Within r²SCAN, Sc$_{3}$Ru in I$\bar{4}$2m is found to have a v$_{F}$ of 1.60 10⁵ m/s.
Within r²SCAN, A15 Nb$_{3}$Sb is found to have a v$_{F}$ of 3.47 10⁵ m/s.
Sc$_{5}$Tl$_{3}$ in I4/mcm was studied in r²SCAN, where its v$_{F}$ equals 2.81 10⁵ m/s.
Within r²SCAN, Th$_{3}$Pt$_{4}$ in I$\bar{4}$3d is found to have a v$_{F}$ of 4.44 10⁵ m/s.
Within r²SCAN, TaReC$_{2}$ in P$\bar{6}$m2 is found to have a v$_{F}$ of 3.81 10⁵ m/s.
Within r²SCAN, Zr$_{5}$Sb$_{3}$ in P6$_{3}$/mcm is found to have a v$_{F}$ of 2.78 10⁵ m/s.
ScZr$_{2}$Ga$_{2}$ in P4/mbm was studied in r²SCAN, where its v$_{F}$ equals 2.39 10⁵ m/s.
TiIrGe in Pnma was studied in r²SCAN, where its v$_{F}$ equals 2.26 10⁵ m/s.
Within r²SCAN, Sc2RuIn in P4/mmm is found to have a v$_{F}$ of 6.70 10⁵ m/s.
Th3PtCd5 in P-6 was studied in r²SCAN, where its v$_{F}$ equals 3.53 10⁵ m/s.
Within r²SCAN, Sc$_{4}$RuCd$_{5}$ in P4/m is found to have a v$_{F}$ of 4.26 10⁵ m/s.
ThPtCd in P-62m was studied in r²SCAN, where its v$_{F}$ equals 4.48 10⁵ m/s.
Ti$_{2}$Mo$_{3}$Si$_{3}$ in P1 was studied in r2SCAN+rVV10, where its v$_{F}$ equals 1.99 10⁵ m/s, its ω$_{p}$,min over all directions equals 1.78 eV, its ρ$_{0λ}$ equals 29.5 10⁻¹⁶ Ω m², its resistivity × electron MFP, best axis equals 27.1 10⁻¹⁶ Ω m², its highest ρλ among the transport axes equals 32.3 10⁻¹⁶ Ω m² and its maximum plasma frequency over all directions equals 2.01 eV.
Within r²SCAN, HfMoSi in P$\bar{6}$2m is found to have a v$_{F}$ of 2.32 10⁵ m/s.
L12 Ni$_{3}$Sn in Pm$\bar{3}$m was studied in r²SCAN, where its v$_{F}$ equals 1.55 10⁵ m/s.